Computed values

formula & symmetry & method & volume scaling exponent of the magnetic moment & inverse volume compressibility [GPa] \\
\hline
cubic ScZrCuZn & F4̄3m, no. 216 & r2SCAN meta-GGA & 0.20 & 102 \\
Co2P3O10 & P-1 & r2SCAN+U & 0.02 & 42.3 \\